orthorhombic Mg₂Cd₄SeTe₅ in Pmm2, #25, neutral vacant Te site (site 3 of 5), 24 atoms per supercell, pure elements as reference / PET-OMat-S (machine-learned potential) / formation energy 2.2 eV
orthorhombic ordered ZnS₀.₂₅Se₀.₅Te₀.₂₅ in Amm2, #38, neutral vacant Zn site (next to 2 Se and 2 Te), 32 atoms per supercell, pure elements as reference / PET-OMAD-S+D3(BJ) (machine-learned potential) / formation energy 1.9 eV